First-principles data

splitting of surface-bound Si<sub>2</sub>H<sub>6</sub> into 2 surface-bound SiH<sub>3</sub> fragments on the (110) face of molybdenum already carrying 4.5 N(CH<sub>3</sub>)<sub>2</sub> per square nanometer, slab area 1.12 × 10⁻¹⁴ cm² per cell / optB88-vdW//rev-vdW-DF2 (remark: the same calculation in rev-vdW-DF2 missed its lab check on clean surfaces' barriers; it may split as it lands; only an estimate, as no saddle converged) / activation barrier relative to the adsorbed reactant 1.01 eV
reaction AlH3(N(CH3)3)* → AlH3* + N(CH3)3* on Al/Ni-terminated NiAl(110) precovered with 12.8 Al per nm², slab area 0.94 × 10⁻¹⁴ cm² per cell / r2SCAN+rVV10//rev-vdW-DF2 (remark: the same calculation in rev-vdW-DF2 missed its lab check on clean surfaces' barriers; only an estimate, as no saddle converged) / activation barrier relative to the adsorbed reactant 0.82 eV / energy of the activated complex relative to the reactant in the gas phase -0.42 eV
Rh(C<sub>2</sub>H<sub>5</sub>)F<sub>2</sub>* dissociation to Rh(C<sub>2</sub>H<sub>5</sub>)F* + F* on the RhAl(110) surface exposing both Al and Rh / r2SCAN+rVV10//rev-vdW-DF2 (remark: the same calculation in rev-vdW-DF2 missed its lab check) / activation barrier relative to the adsorbed reactant 0.56 eV
isomerization of the cyclic adsorbate cyclo[C(CHC)CHCHCHCH]* to ring-opened CHCHCHCHCCHC* on Ir(111) / r2SCAN+rVV10//rev-vdW-DF2 (remark: the same calculation in rev-vdW-DF2 missed its lab check) / activation barrier relative to the adsorbed reactant 1.30 eV
the reaction CCHC* → CHC* + C* on Ru(0001) precovered with 3.9 CN per nm², 1.02 nm² cell / RPBE//rev-vdW-DF2 (remark: the layer rearranges into a higher form than its reference, and a lower one may exist) / activation barrier relative to the adsorbed reactant 1.22 eV
reaction SiBr2Cl* → SiBrCl* + Br* on Si-terminated ZrSi2(021) (axes c < a < b) / RPBE//rev-vdW-DF2 / activation barrier relative to the adsorbed reactant 0.28 eV
the reaction CH3NCH* → CH3N* + CH* on Al-terminated Al3Ta(110) / optB88-vdW//rev-vdW-DF2 (remark: the same calculation in rev-vdW-DF2 missed its lab check) / activation barrier relative to the adsorbed reactant 0.98 eV
reaction AlCpCl2* → AlCl2* + (Cp)* on Al-terminated RuAl(100) / optB88-vdW//rev-vdW-DF2 (remark: the same calculation in rev-vdW-DF2 missed its lab check; the saddle has no imaginary mode on a rigid slab; close to its periodic image, so may depend on the cell's size; the saddle is mainly another motion than the bond's breaking) / activation barrier relative to the adsorbed reactant 0.75 eV / energy of the activated complex relative to the reactant in the gas phase -1.83 eV
surface reaction SiH<sub>2</sub>N(CH<sub>3</sub>)<sub>2</sub>_ads → N(CH<sub>3</sub>)<sub>2</sub>_ads + SiH<sub>2</sub>_ads on NiSi<sub>2</sub>(111), Si termination / r2SCAN+rVV10//rev-vdW-DF2 (remark: the same calculation in rev-vdW-DF2 missed its lab check) / activation barrier relative to the adsorbed reactant 0.32 eV
CH<sub>2</sub>CCCCH<sub>2</sub>* → CH<sub>2</sub>CC* + CH<sub>2</sub>C* on the Sc/Si-terminated ScSi(010) surface (lattice parameters c < a < b) / optB88-vdW//rev-vdW-DF2 (remark: the same calculation in rev-vdW-DF2 missed its lab check) / activation barrier relative to the adsorbed reactant 1.31 eV / energy of the activated complex relative to the reactant in the gas phase -2.13 eV
reaction Ru(chd)(CO)2* → Ru(CO)2* + chd* on Ru/Si-terminated CsCl-type RuSi(110), chd: 1,3-cyclohexadiene / optB88-vdW//rev-vdW-DF2 (remark: the same calculation in rev-vdW-DF2 missed its lab check) / activation barrier relative to the adsorbed reactant 1.35 eV
reaction Ti(CH3)* → Ti* + CH3* on Si-terminated TiSi(210) (axes b < c < a) / RPBE//rev-vdW-DF2 / activation barrier relative to the adsorbed reactant 0.98 eV